Task: estimate the r2SCAN+rVV10 result for initially adsorbate-free Si(111)-(2×2) with adatoms and rest atoms, bearing 5.9 adsorbed HCl per nm² (1.53 nm² cell) (remark: a rebuilt layer, which a real surface needn't reach).
Answer: back-bond scission count per cell 9

Task: estimate the r2SCAN+rVV10 result for initially bare rutile SnO2(110), after replacing 4.7 O per nm² by S (1.29 nm² cell) (remark: sensitive to the slab's thickness).
Answer: back-bond scission count per cell 0